Calculated properties

When molybdenum replacing indium (MoIn) in cubic indium sesquioxide (C2-symmetric In site, charge +2, 1 unpaired electron, no free-carrier scattering, 1e20 defects/cm³) is calculated with HSE06 (partly with r2SCAN force constants) + T-matrix and Boltzmann transport (remark: the same calculation in r2SCAN missed its lab check on dopants that give free carriers; the defect's scattering is probably a little low; leaves out scattering by the defect's spin or reorientation), the LTC at 300 K with the defect modelled solely by changes in interatomic force constants is 11.4 W m⁻¹ K⁻¹. When polar orthorhombic (Pca21) HfO2 with La on 12.5% of the cation sites and compensating vacancies on 3.12% of the O sites ((001) film at -2% biaxial strain, one quasi-random Hf28La4O62 cell) is calculated with r2SCAN+rVV10 (remark: the polar phase is strongly distorted), the mean displacement of the anions along the polar axis from the cubic fluorite positions is 0.223 Å. We ran r2SCAN with HSE06 band edges on tungsten replacing gallium (WGa) in cubic Ga3AlP4 (P-43m, #215) (an ordered alloy, in the growth that favours it most, with chemical potentials relative to the elements of 0 eV for W and -0.21 eV for Ga) (remark: not checked against measurements) and found that its E_form (EF at midgap) is 2.96 eV. When chlorine interstitial (Cl_i) in a-InGaZnO4 quenched at a rate of 3 K/ps (at a site where it rests at charge -1 as a chloride ion, with Cl bonded to Ga at 2.43 Å, In at 2.60 Å, Zn at 2.71 Å, Fermi level at the conduction band minimum, against ½Cl2) is calculated with HSE06 (relaxed in HSE06) (remark: a learned potential made the glass; not checked against measurements; one site in one model; includes a lasting rearrangement of the glass), the formation energy at charge -1 is -0.79 eV. We ran r2SCAN+rVV10//rev-vdW-DF2 on decomposition of adsorbed Hf(NH2)I3 to adsorbed HfI3 and adsorbed NH2 on Hf/N-terminated HfN(100) (remark: this method puts whole depositions too far uphill) and found that its reaction energy for separately adsorbed reactants and products is 1.21 eV. When a Sb adatom on bare TiC(100) is calculated with transition-state theory on rev-vdW-DF2 with r2SCAN+rVV10's prefactor (remark: the same calculation in r2SCAN+rVV10 missed its lab check on barriers), the hop frequency per pathway in the easiest direction at 25 °C is 1.7e+09 s⁻¹, the hop frequency per pathway in the easiest direction at 100 °C is 7.5e+09 s⁻¹, the hop frequency per pathway in the easiest direction at 250 °C is 4.1e+10 s⁻¹ and the hop frequency per pathway in the easiest direction at 400 °C is 1.1e+11 s⁻¹. When a Ga atom (bonded to 4 O; to 5 O without the defect; 2.95 Å from the defect) at an O vacancy with two H 4.2 and 7.2 Å away (charge +2; as one H on metal and a hydroxyl; the missing O was bonded to 3 Ga; the metals nearest to the vacant site are Ga at 1.9 Å, Ga at 2.2 Å, Ga at 2.3 Å, Ga at 3.0 Å and Ga at 3.0 Å) in amorphous In-Ga-O with In:Ga = 1:5 is calculated with LAK on r2SCAN geometries (remark: such values missed their lab check; a learned potential made the glass), the ⁷¹Ga quadrupole coupling C_Q (eQV_zz/h) is 23.1 MHz. We ran rev-vdW-DF2 on an ordered monolayer of the phosphonic acid C12H27O3P (R-PO(OH)2 → RPO3H* + ½ H2, R = dodecyl) on clean Nb(110) (remark: this kind of calculation missed its lab check) and found that its energetically most favorable coverage on a per-molecule basis (out of 3.72, 4.34 and 5.21) is 3.72 molecules/nm².